{"compound": "AlAu2Y", "space_group": "Fm-3m, #225", "system": "at the lattice parameters of YAu2In", "method": "GGA-PBEsol", "lowest ω_opt(Γ) (< 0 if imaginary) [cm^-1]": 53.30}
{"compound": "Ta2O5 (ditantalum pentoxide)", "space_group": "Cmmm, #65", "system": "at p = 3 GPa", "method": "SevenNet-0 (machine-learned potential)", "lowest ω_opt(Γ) (< 0 if imaginary) [cm^-1]": 12.46}
{"compound": "B2 MnPd", "space_group": "Pm-3m", "system": "-1.2% biaxial strain in the (001) plane", "method": "MACE-MPA-0 (machine-learned potential)", "remark": "not the ground state", "lowest ω_opt(Γ) (< 0 if imaginary) [cm^-1]": 182.3}
{"compound": "Mg5O2Te3", "space_group": "I-4m2, #119", "method": "r2SCAN+D4", "lowest ω_opt(Γ) (< 0 if imaginary) [cm^-1]": 20.06, "ε_∞ (isotropic average)": 4.927, "direction-averaged n(0)": 2.220, "Δn (n_e − n_o)": 0.066}
{"compound": "ZnCuPtSr", "space_group": "R3m, #160", "system": "uniaxially strained by +2.4% along [1-100], zero transverse strain", "method": "r²SCAN", "lowest ω_opt(Γ) (< 0 if imaginary) [cm^-1]": 63.42}
{"compound": "PbCsO6I", "space_group": "P312, #149", "method": "GGA-PBEsol", "lowest ω_opt(Γ) (< 0 if imaginary) [cm^-1]": 52.06, "ε_∞ (isotropic average)": 3.490, "direction-averaged n(0)": 1.868}
{"compound": "Al2Cr7", "space_group": "P-3m1, #164", "method": "r²SCAN", "lowest ω_opt(Γ) (< 0 if imaginary) [cm^-1]": 168.4}
{"compound": "BSi2P", "space_group": "I-42d", "method": "GGA-PBEsol", "lowest ω_opt(Γ) (< 0 if imaginary) [cm^-1]": 195.2, "direction-averaged lattice contribution to the thermal conductivity at 300 K [W/m-K]": 140.3, "κ_ph(300 K) perpendicular to the c axis [W/m-K]": 140.1, "κ_L,c(300 K) [W/m-K]": 140.7, "average κ_L at 300 K (isotopically pure) [W/m-K]": 149.8}
{"compound": "InSr3", "space_group": "P4/mmm, #123", "method": "GGA-PBEsol", "lowest ω_opt(Γ) (< 0 if imaginary) [cm^-1]": 54.25, "basal-plane ρ_e-ph at 300 K [μΩ·cm]": 38.56, "phonon-limited resistivity along the c axis at 300 K [μΩ·cm]": 40.33, "electron-phonon mass enhancement parameter λ": 0.314, "300 K electron mean free path [nm]": 6.754}
{"compound": "AlGa3N3Sb", "space_group": "Cm, #8", "method": "GGA-PBEsol", "lowest ω_opt(Γ) (< 0 if imaginary) [cm^-1]": 108.2}
{"compound": "ZnHg2SnTe4", "space_group": "Pmm2, #25", "method": "MACE-MPA-0 (machine-learned potential)", "lowest ω_opt(Γ) (< 0 if imaginary) [cm^-1]": 18.54}
{"compound": "IrNi", "space_group": "Pmmn", "method": "BEEF-vdW", "lowest ω_opt(Γ) (< 0 if imaginary) [cm^-1]": 128.4}
{"compound": "Sn2Ca2SrBa", "space_group": "Pmn21, #31", "method": "HSE", "lowest ω_opt(Γ) (< 0 if imaginary) [cm^-1]": 58.76}
{"compound": "ordered Cd0.25Zn0.75Se", "space_group": "P-4m2, #115", "system": "(110) in-plane biaxial strain of +1.5%", "method": "r²SCAN", "lowest ω_opt(Γ) (< 0 if imaginary) [cm^-1]": 44.79}
{"compound": "HgCu2LaSi", "space_group": "I4mm, #107", "system": "at the lattice parameters of LaZn2HgSi", "method": "GGA-PBEsol", "lowest ω_opt(Γ) (< 0 if imaginary) [cm^-1]": 46.97}
{"compound": "Ir4P4TeSe3", "space_group": "R3, #146", "system": "at the lattice parameters of Ir4As4TeSe3", "method": "HSE", "lowest ω_opt(Γ) (< 0 if imaginary) [cm^-1]": 115.9}
{"compound": "ZnPd3Ag2", "space_group": "P4/mmm, #123", "method": "HSE", "lowest ω_opt(Γ) (< 0 if imaginary) [cm^-1]": 78.98}
{"compound": "In3Sc4N7", "space_group": "R3m, #160", "system": "under uniaxial strain of -4.5% in the [0001] direction", "method": "GGA-PBEsol", "lowest ω_opt(Γ) (< 0 if imaginary) [cm^-1]": 73.84, "ε_∞ (isotropic average)": 9.776, "direction-averaged n(0)": 3.127}
{"compound": "A15 elemental iron", "method": "GGA-PBEsol", "lowest ω_opt(Γ) (< 0 if imaginary) [cm^-1]": 160.0}
{"compound": "LuSi2NbO8", "space_group": "I-4m2, #119", "method": "r²SCAN", "lowest ω_opt(Γ) (< 0 if imaginary) [cm^-1]": 125.0, "direction-averaged lattice contribution to the thermal conductivity at 300 K [W/m-K]": 14.40, "κ_ph(300 K) perpendicular to the c axis [W/m-K]": 14.38, "κ_L,c(300 K) [W/m-K]": 14.43, "average κ_L at 300 K (isotopically pure) [W/m-K]": 14.42}
{"compound": "In2S2Se", "space_group": "Immm, #71", "system": "at the lattice parameters of Sc2S2Se", "method": "HSE", "lowest ω_opt(Γ) (< 0 if imaginary) [cm^-1]": -38.60}
{"compound": "Rb2CuBi", "space_group": "Cmcm", "method": "r²SCAN", "lowest ω_opt(Γ) (< 0 if imaginary) [cm^-1]": 27.28}
{"compound": "V3Al", "space_group": "Pm-3n", "method": "GGA-PBEsol", "lowest ω_opt(Γ) (< 0 if imaginary) [cm^-1]": 40.15}
{"compound": "NbIr", "space_group": "P4/mmm", "system": "-0.5% uniaxial strain along [100]", "method": "PET-OMAD-S (machine-learned potential)", "lowest ω_opt(Γ) (< 0 if imaginary) [cm^-1]": 148.9}